AgAu$_{31}$S$_{16}$ (space group R$\bar{3}$m) / B3LYP / calculated bandgap energy: 3.2 eV
Sr$_{4}$Ti$_{3}$Nb$_{2}$O$_{15}$ (space group R$\bar{3}$m) / HSE06 / calculated bandgap energy: 3.1 eV
AgTa2Te4 (space group C2/m), no spin / HSE06 / calculated bandgap energy: 0.0 eV
chalcopyrite MgSnAs$_{2}$ (space group I$\bar{4}$2d) / an optimally tuned hybrid with spin-orbit coupling / calculated bandgap energy: 1.3 eV